Calculated properties

indium gallium oxide (amorphous, 3 In per 1 Ga), O atom (bonded to 3 In at 2.05 to 2.13 Å), defect-free, quenched sample 4 | DFT-r2SCAN (remark: such values missed their lab check; a learned potential made the glass) | quadrupole coupling C_Q of ¹⁷O: 5.66 MHz | field-gradient asymmetry η: 0.28
CoSi2(111) without adsorbates, its outer trilayer consisting of one Co plane between two Si planes, Cl atom (bonded to Si and Co of the surface) of reacted TiCl4 (split into Cl3Ti (on Co and Si) and Cl (on Co and Si)), coverage 0.91 per nm² | r²SCAN on r²SCAN+rVV10 geometries (remark: other products may be lower) | Bader charge of Cl (ground state): -0.66 e | Bader charge of Cl (with the core hole, counting its charge): -0.09 e | adsorbate's gain of Bader electrons with the core hole (which overstates the charge transfer): 0.51
gas-phase EI fragmentation pathway TaOF + e⁻ → TaF + O⁺ + 2e⁻ | B2GP-PLYP-D3(BJ)//ωB97X-D3(BJ) (remark: not checked against measurements; spin-contaminated) | thermochemical threshold energy at 0 K: 21.66 eV
interstitial H in non-crystalline In-Zn oxide of metal ratio In:Zn = 2:1 | DFT-HSE06 (remark: a learned potential made the glass; not checked against measurements; the RPA puts such levels lower in energy; some of its traps are shallow in r2SCAN, and may ionise in a larger cell) | standard deviation over sites of the transition level (+1/-1): 0.25 eV | standard deviation over sites of the transition level (+1/-1, after any downhill hop at each charge): 0.25 eV | standard deviation over sites of the transition level (+1/-1, counting only the hydride at -1): 0.23 eV